Calculated properties

## WAl (Pm3̄m)
RPA@r2SCAN results
remark: doubtful: it includes the strain energy of another functional's geometry
relative total energy (P4/nmm phase taken as zero): 445.9 meV per atom